Simulation summary

CoPtSnU<sub>2</sub> in Pmc2<sub>1</sub>, No. 26
functional: OFR2
DOS within ~0.2 eV of E<sub>F</sub>: 1.514 states/eV per atom
degree of spin polarisation around E<sub>F</sub>: 58.67 %
maximum atom-resolved spin moment: 1.789 μ_B

YNiAlGa in Cmc21
functional: GGA-PBEsol
computed E<sub>g</sub>: 0.00 eV

InNbO<sub>4</sub> in C2/c, No. 15
functional: r²SCAN
heat of formation: -2.49 eV atom⁻¹

Ba3Ag3Cd2InGe6 in F222
functional: GGA-PBEsol
atomic volume: 23.3 Å³ per atom

CoPd<sub>5</sub> in P-6m2, No. 187, +1.6% biaxial (0001) strain at constant perpendicular cell length
functional: MVS
DOS within ~0.2 eV of E<sub>F</sub>: 1.153 states/eV per atom
degree of spin polarisation around E<sub>F</sub>: -73.39 %
maximum atom-resolved spin moment: 2.270 μ_B

NbS2 in P63/mmc
functional: rev-vdW-DF2
heat of formation: -1.21 eV atom⁻¹
experiment: NbS2 (phase not stated): formation enthalpy -356 kJ/mol (298.15 K)

AsH<sub>4</sub>O<sub>8</sub>PRb<sub>2</sub> in C2, No. 5
functional: HSE
computed direct band gap: 6.390 eV

AlAu<sub>3</sub>Mn<sub>2</sub> in P4mm, No. 99
functional: GGA-PBEsol
atomic volume: 15.9 Å³ per atom

Se<sub>3</sub>SnZn in R-3, No. 148
functional: GGA-PBEsol
computed E<sub>g</sub>: 0.26 eV

NbTa in Cmmm, No. 65, at the lattice parameters of NbMo
functional: r²SCAN
DOS within ~0.2 eV of E<sub>F</sub>: 1.250 states/eV per atom
⟨v<sub>F</sub>⟩: 5.899 10⁵ m/s

Ti2VSi2 in P4/mbm, on the lattice of Hf2VSi2
functional: GGA-PBEsol
DOS within ~0.2 eV of E<sub>F</sub>: 0.632 states/eV per atom

Mn<sub>2</sub>Sn<sub>2</sub>Yb in I4/mmm, No. 139
functional: MACE-MPA-0 (machine-learned potential)
remark: not the ground state
wavenumber of the lowest-lying optical phonon at the Brillouin zone centre (negative if imaginary): 59.98 cm⁻¹